First-principles data

- Sr3STe2 (I4/mmm): r2SCAN volume per atom 34.5 Å³ per atom